Computed values

Crystal & Space group & System & Functional & Remark & Result \\
\hline
orthorhombic SnCa & Cmcm, No. 63 & r2SCAN-relaxed structure, c < a < b & HSE & - & ballistic-limit conductance per cross-sectional area, current crossing the (111) plane 0.251 ×10¹⁵ S/m² \\
amorphous SiO2 with one OH group to six Si (modelled as Si36O75H6) & - & one He atom, at one cell's bottleneck, centred 2.49 Å from the nearest atom of the undisturbed glass, closest contact He to O 2.55 Å & PBE0-D3(BJ) on r2SCAN+rVV10 geometries & not checked against measurements; the glass is a bond-switching model & percolation barrier for permeation through the glass, measured from the free gas 0.05 eV; migration barrier from the lowest-energy site to the highest saddle point on the most favorable path through the glass 0.11 eV \\